First-principles data

formula & space group & case & theory & remark & surface energy [J/m²] \\
\hline
titanium iridium tin oxide Ti6IrSnO & Pmn21, No. 31 & (112) face & GGA-PBEsol & - & 2.09 \\
(01-15)-oriented intermetallic La2Co5Ga2 surface & R-3m, No. 166 & - & r²SCAN & - & 1.35 \\
CsSm2CuSe4 & Cmcm & (001) surface & r2SCAN+rVV10 & - & 0.53 \\
yttrium manganese rhodium boride Y2MnRh5B2 & P4/mbm, No. 127 & (100) face & r²SCAN & - & 2.10 \\
(010)-oriented Be2 S2 Se1 Zn1 surface & Cmc21, No. 36 & - & r2SCAN+rVV10 & - & 0.68 \\
lanthanum scandium thorium oxide La7Sc8ThO24 & Pm, No. 6 & (10-1) face & r²SCAN & - & 1.15 \\
RbLaSe2 & R-3m & (10-17) surface & r2SCAN+rVV10 & - & 0.49 \\
chromium niobium oxide Cr2NbO6 & P42/mnm, No. 136 & (211) face & r²SCAN & - & 1.20 \\
Sb(N3)3 & P-1 & (102) surface & r2SCAN+rVV10 & - & 0.23 \\
NaCu2O4 & I41/a & (301) surface & r2SCAN+U+rVV10 & - & 0.65 \\
cobalt nitride CoN & P42/mnm, No. 136 & (201) face & r²SCAN & - & 1.36 \\
P2O3 & P21 & (010) surface & r2SCAN+rVV10 & may be polar & 0.87 \\